Simulation summary

amorphous InGaZnO4 quenched at 3 K/ps, O vacancy (charge +1; the missing O was bonded to 1 In, 1 Ga and 2 Zn; nearest metals Ga at 1.6 Å, In at 2.1 Å, Zn at 2.5 Å, Zn at 2.5 Å and Zn at 3.7 Å) | DFT (r2SCAN) (remark: not checked against measurements; a learned potential made the glass; this form is never the stable one in HSE06) | standard deviation of the full EPR spectrum due to In, Ga and H hyperfine splittings 97.3 mT | standard deviation σ of the entire In, Ga and H hyperfine pattern in ESR after removing the nucleus with the largest contribution 35.2 mT | effective fraction of the ~170-atom cell over which the spin is delocalised (participation ratio) 0.036